compound, space group, system, functional, remark, result
orthorhombic SrCaHf₂O₆, "Imm2, orthorhombic", p-type conduction, r2SCAN+SOC, -, Seebeck coefficient at 300 K (doping 1e+18 per cm³) 608 μV/K; Seebeck coefficient at 300 K (doping 1e+19 per cm³) 414 μV/K; Seebeck coefficient at 300 K (doping 1e+20 per cm³) 253 μV/K; Seebeck coefficient at 300 K (doping 1e+21 per cm³) 139 μV/K
Sr2Ca2Bi2Se, I4/mmm, electrons, r2SCAN+SOC, "The undoped crystal's own electrons and holes change the coefficient by 10 μV/K or more up to 10¹⁸ per cm³ at 900 K, and the second set's often at heavier doping and lower temperature too. Those values hang on the gap, and on giving electrons and holes the same relaxation time. r2SCAN usually makes a gap too narrow. HSE06 gives these bands a gap of 0.48 eV", Seebeck coefficient at 300 K (doping 1e+18 per cm³) -334 μV/K; Seebeck coefficient at 300 K (doping 1e+19 per cm³) -169 μV/K; Seebeck coefficient at 300 K (doping 1e+20 per cm³) -57 μV/K; Seebeck coefficient at 300 K (doping 1e+21 per cm³) -41 μV/K
trigonal Mo₃Te₂S₄, "P3m1, trigonal", conduction electrons, r2SCAN+SOC, "The undoped crystal's own electrons and holes change the coefficient by 10 μV/K or more up to 10²⁰ per cm³ at 300 K, up to 10²⁰ at 600 K and up to 10²¹ at 900 K, and the second set's often at heavier doping and lower temperature too. Those values, of which some even have their sign reversed, hang on the overlap, and on giving electrons and holes the same relaxation time. r2SCAN can close a real gap. HSE06 gives these bands no gap", Seebeck coefficient at 300 K (doping 1e+18 per cm³) 10 μV/K; Seebeck coefficient at 300 K (doping 1e+19 per cm³) 9 μV/K; Seebeck coefficient at 300 K (doping 1e+20 per cm³) -4 μV/K; Seebeck coefficient at 300 K (doping 1e+21 per cm³) -23 μV/K
monoclinic NaInW₂O₈, "P2/c, monoclinic", p-type conduction, r2SCAN+SOC, -, Seebeck coefficient at 300 K (doping 1e+18 per cm³) 720 μV/K; Seebeck coefficient at 300 K (doping 1e+19 per cm³) 521 μV/K; Seebeck coefficient at 300 K (doping 1e+20 per cm³) 324 μV/K; Seebeck coefficient at 300 K (doping 1e+21 per cm³) 131 μV/K
orthorhombic SrAu₂SnS₄, "I222, orthorhombic", p-type conduction, HSE06+SOC, -, Seebeck coefficient at 300 K (doping 1e+18 per cm³) 438 μV/K; Seebeck coefficient at 300 K (doping 1e+19 per cm³) 244 μV/K; Seebeck coefficient at 300 K (doping 1e+20 per cm³) 84 μV/K; Seebeck coefficient at 300 K (doping 1e+21 per cm³) 18 μV/K
monoclinic NaCuO₂, "C2/m, monoclinic", p-type conduction, r2SCAN+SOC, "The undoped crystal's own electrons and holes change the coefficient by 10 μV/K or more up to 10¹⁸ per cm³ at 600 K and up to 10¹⁹ at 900 K, and the second set's often at heavier doping and lower temperature too. Those values, of which some even have their sign reversed, hang on the gap, and on giving electrons and holes the same relaxation time. r2SCAN usually makes a gap too narrow. HSE06 gives these bands a gap of 2.52 eV", Seebeck coefficient at 300 K (doping 1e+18 per cm³) 783 μV/K; Seebeck coefficient at 300 K (doping 1e+19 per cm³) 585 μV/K; Seebeck coefficient at 300 K (doping 1e+20 per cm³) 391 μV/K; Seebeck coefficient at 300 K (doping 1e+21 per cm³) 214 μV/K
trigonal Sr₂H₃I, "P3̄m1, trigonal", p-type conduction, HSE06+SOC, -, Seebeck coefficient at 300 K (doping 1e+18 per cm³) 437 μV/K; Seebeck coefficient at 300 K (doping 1e+19 per cm³) 247 μV/K; Seebeck coefficient at 300 K (doping 1e+20 per cm³) 92 μV/K
tetragonal Ag₂CuAsSe₄, "I4̄, tetragonal", conduction electrons, HSE06+SOC, -, Seebeck coefficient at 300 K (doping 1e+18 per cm³) -184 μV/K; Seebeck coefficient at 300 K (doping 1e+19 per cm³) -67 μV/K; Seebeck coefficient at 300 K (doping 1e+20 per cm³) -68 μV/K
orthorhombic SrGa₂S₄, "Cccm, orthorhombic", conduction electrons, HSE06+SOC, -, Seebeck coefficient at 300 K (doping 1e+18 per cm³) -401 μV/K; Seebeck coefficient at 300 K (doping 1e+19 per cm³) -212 μV/K; Seebeck coefficient at 300 K (doping 1e+20 per cm³) -94 μV/K; Seebeck coefficient at 300 K (doping 1e+21 per cm³) -27 μV/K
SrCu4Sn2, I4/mcm, holes, r2SCAN+SOC, "The undoped crystal's own electrons and holes change the coefficient by 10 μV/K or more up to 10²¹ per cm³ at 300 K, up to 10²¹ at 600 K and up to 10²¹ at 900 K, and the second set's often at heavier doping and lower temperature too. Those values, of which some even have their sign reversed, hang on the overlap, and on giving electrons and holes the same relaxation time. r2SCAN can close a real gap", Seebeck coefficient at 300 K (doping 1e+18 per cm³) -1 μV/K; Seebeck coefficient at 300 K (doping 1e+19 per cm³) -1 μV/K; Seebeck coefficient at 300 K (doping 1e+20 per cm³) -2 μV/K; Seebeck coefficient at 300 K (doping 1e+21 per cm³) -4 μV/K
monoclinic La₃ONS₂, "C2/m, monoclinic", conduction electrons, r2SCAN+SOC, -, Seebeck coefficient at 300 K (doping 1e+18 per cm³) -537 μV/K; Seebeck coefficient at 300 K (doping 1e+19 per cm³) -341 μV/K; Seebeck coefficient at 300 K (doping 1e+20 per cm³) -163 μV/K; Seebeck coefficient at 300 K (doping 1e+21 per cm³) -54 μV/K
rhombohedral LaGaO3, R-3c, holes, HSE06+SOC, -, Seebeck coefficient at 300 K (doping 1e+18 per cm³) 748 μV/K; Seebeck coefficient at 300 K (doping 1e+19 per cm³) 550 μV/K; Seebeck coefficient at 300 K (doping 1e+20 per cm³) 352 μV/K; Seebeck coefficient at 300 K (doping 1e+21 per cm³) 165 μV/K